Computed values

NbMoGe2Si2 (No. 22), under uniaxial strain of -1.5% in the [100] direction | r2SCAN meta-GGA | length of lattice vector a 4.715 Å | b 8.673 Å | length of lattice vector c 8.695 Å | crystal density 7.291 g cm⁻³ | mean nearest-neighbour distance 2.554 Å | smallest first-neighbour distance of silicon 2.529 Å
InAl2N3 (No. 156), -3% isotropic strain within the (0001) plane | PBE0@PBE | theoretical band gap Eg 2.81 eV
ZrTiSe2Te2, two-dimensional structure, ε_biax = +1.5% in plane | DFT (PBE) (remark: without LO-TO splitting) | maximum zone-center phonon frequency (no LO-TO splitting) 262 cm-1
Na2PtH4 (I4/mmm), +3% biaxial strain in the (100) plane | DFT (PBEsol) | average electron effective mass 0.52 m₀
ordered NbAs0.5P0.5 (No. 7) | DFT (PBEsol) | length of lattice vector a 4.783 Å | b 9.555 Å | length of lattice vector c 6.203 Å | crystal density 7.414 g cm⁻³ | mean nearest-neighbour distance 2.527 Å | lattice parameter β (conventional cell) 112.8 degrees
In6GeS (P-6m2), at 0.5 GPa | DFT (PBE) | V/N 31.3 Å³ per atom
antifluorite Li2S, +3.6% isotropic strain within the (110) plane | DFT (PBE) | theoretical band gap Eg 3.27 eV
RuFe3C4 (No. 146), -0.75% isotropic strain within the (11-20) plane | GLLB-SC (remark: doubtful: the k-points may have missed a band edge, or a crossing of bands) | orientationally averaged effective hole mass (harmonic average) 1.887 m₀